DFT results

| compound | space group | theory | bulk modulus [GPa] |
|---|---|---|---|
| ordered Hf0.5Zr0.5Co2 | F-43m | MACE-MPA-0 (machine-learned potential) | 175 |
| Na8Se3S | Pm-3m | PET-OMat-S (machine-learned potential) | 22 |
| LiHfIrGe | F-43m | BEEF-vdW | 151 |
| CuCNSe | R3m | PET-OMat-S+D3(BJ) (machine-learned potential) | 49 |
| BaInAl | I4/mmm | HSE06 | 26 |
| NbZrN | P4/nmm | PBEsol | 201 |
| ZrHf3CN3 | Amm2 | PET-OMAD-S (machine-learned potential) | 250 |
| KLiBe2P2 | P-3m1 | PET-MAD-S 1.6 (machine-learned potential) | 57 |
| Zr4PdAg | Cmmm | PBEsol | 124 |
| Zr3Ag3Cu2 | P-62m | PET-OMAD-S (machine-learned potential) | 111 |
| CsHI2 | C2/c | LDA | 10 |
| CaPtN | P42/mmc | PBEsol | 118 |
| KGaSe2 | C2/c | PBEsol | 16 |
| MgRh2In | Fm-3m | PET-OMAD-S (machine-learned potential) | 145 |
| PdAuAgCu | P4mm | PBEsol | 163 |
| Cs2K2OBr2 | I4/mmm | SevenNet-l3i5 (machine-learned potential) | 12 |
| Y4Te3 | R-3m | PET-OMAD-S (machine-learned potential) | 59 |
| Ra2ZnWO6 | Fm-3m | LDA | 150 |
| MgCdHgTe3 | P3m1 | PET-OMat-S (machine-learned potential) | 34 |
| BaCaS2O8 | R-3 | MACE-MPA-0 (machine-learned potential) | 43 |
| Sr2PtH4 | I4/mmm | SevenNet-l3i5 (machine-learned potential) | 35 |
| BeZnGeSiAs4 | I-4 | HSE06 | 77 |
| ScZrRuCo | P4mm | PBEsol | 159 |
| CuGaSiSe4 | I-4 | PET-MAD-S 1.6 (machine-learned potential) | 44 |
| ordered Ga0.5Al0.5Sb | R3m | PET-OMAD-S (machine-learned potential) | 47 |
| Sn3Si3N8 | R-3m | MACE-MPA-0 (machine-learned potential) | 196 |
| Ba3OS2 | P-3m1 | LDA | 58 |
| TiV3 | P4/nmm | PET-MAD-S 1.6 (machine-learned potential) | 113 |
| ordered YTe1.25Se0.75 | Fmm2 | PET-MAD-S 1.6 (machine-learned potential) | 63 |
| Sc3AgIr2 | P-3m1 | PET-OMAD-S (machine-learned potential) | 137 |
| NaGeSb | P63mc | PET-OMat-S (machine-learned potential) | 28 |
| Ge5Se6 | C2/m | PBEsol | 52 |